First-principles data

CuIr2Ti in P4/mmm by r2SCAN => interband ε_2 at 3 eV 28, interband ε_2 at 5 eV 8.4
GaNi5B in P4/mmm by r2SCAN (remark: metallic, and in good metals electrons carry most of the heat) => B/G ratio 2.69, longitudinal wave velocity 6.17 km s⁻¹, transverse wave speed c_T 3.07 km s⁻¹, Debye sound velocity v_D 3.45 km s⁻¹, T_Debye 471 K, minimum lattice thermal conductivity 1.4 W/(m K)
PuHgCs2Cl6 in Pmmn by r2SCAN+rVV10 => normalized first moment of the occupied Pu 5f projected density of states about the VBM -1.63 eV, 3p-projected electron count per Cl site in the occupied bands 5.4, normalized first moment of the occupied Cl 3p projected density of states about the VBM -2.65 eV
NaSnSbBr6 in P42nm, 121Sb Mössbauer spectrum by r2SCAN+rVV10 => chemical isomer shift of antimony with respect to InSb -9.65 mm/s, Sb quadrupole coupling constant -0.63 mm/s, Sb-site V_zz 1.44 ×10²¹ V/m², quadrupole asymmetry parameter for antimony 0.69
Mg5La2Ca in I4/mmm by r2SCAN => magnetic moment per atom 0.05 Bohr magnetons per atom
In2Na2Te3Se in C2 by r2SCAN+rVV10 => hull distance 29 meV/atom, cohesive energy of the solid 2.99 eV atom⁻¹, D_calc 4.38 g/cm3, E_form (SOC) -0.767 eV atom⁻¹
LiBaPuO3 in P21/m by r2SCAN => conduction-band effective mass along b 0.41 m₀, m_e* (8° from [001]) 0.51 m₀, conduction-band effective mass 8° off the bc-plane normal 5.1 m₀
HfTi4Os in C2/m by r2SCAN => mean imaginary dielectric constant ε₂ due to interband transitions at wavelengths of 800 to 2500 nm 38
C15H13NiS4 in P-1 by r2SCAN+rVV10 => volume 10.7 Å³ per atom
Ca3Co4O9 in P1 by HSE06 => largest unsigned sphere-projected magnetic moment among cobalt sites 2.87 μ_B, largest unsigned sphere-projected magnetic moment among oxygen sites 0.35 μ_B
NpMgPd6 in P4/mmm, 237Np Mössbauer spectrum by r2SCAN => chemical isomer shift of neptunium with respect to NpAl2 -27 mm/s
Sn2Te2Se in R-3m by r2SCAN+rVV10 => real part ε_1 of the complex permittivity for 633 nm light 3.2, imaginary dielectric function ε_2(633 nm) 18
GaTlLi2Se4 in I-4 by r2SCAN+SOC => valence-band spin-orbit splitting Δ_SO 0.39 eV, valence-band spin splitting 0.00 meV, spin-splitting energy ΔE (CB) 0.00 meV, coefficient α of the linear-in-k spin splitting in the conduction band 0.07 eV Å
LiBaNb2O6F in I-4m2 by r2SCAN shifted to the HSE06 gap => threshold energy for direct absorption of 1 per micrometer 4.13 eV, theoretical offset of the absorption onset above the band gap 0.80 eV, threshold energy for direct absorption of 10 per micrometer 4.34 eV, optical absorption coefficient for vertical transitions at a wavelength of 589 nm 0.00 per μm, theoretical maximum power conversion efficiency of a 0.5 μm thick solar cell from direct absorption 0.0 %
Ir4Ca2GeP3 in P-4m2 by r2SCAN => interband ε_2 at 3 eV 9.8, interband ε_2 at 5 eV 7.2
Mg2NiSe2O6Cl2 in C2/m by HSE06 => largest unsigned sphere-projected magnetic moment among nickel sites 1.70 μ_B